First-principles data

[DFT-r2SCAN] wurtzite-structure AlN with an overall cation-site In fraction of 16.7% and the dopants placed only in every other basal plane, stress-free, Al40In8N48 cell, uniform polarization reversal through the layered hexagonal structure (remark: the same calculation in r2SCAN+rVV10 missed its lab check; real films switch at far lower fields): E_c (intrinsic, max. path slope, forward) = 39.5 MV/cm, theoretical intrinsic coercivity from the steepest slope of the polarization-reversal path, backward = 38.9 MV/cm
[r2SCAN+rVV10] polar orthorhombic (Pca21) Hf0.5Zr0.5O2 with Ti on 9.38% of the cation sites, stress-free, one quasi-random Zr15Hf14Ti3O64 cell, uniform polarization reversal through the tetragonal structure (remark: this method missed its lab check; real films switch at far lower fields): E_c (intrinsic, max. path slope, forward) = 9.4 MV/cm, theoretical intrinsic coercivity from the steepest slope of the polarization-reversal path, backward = 14.4 MV/cm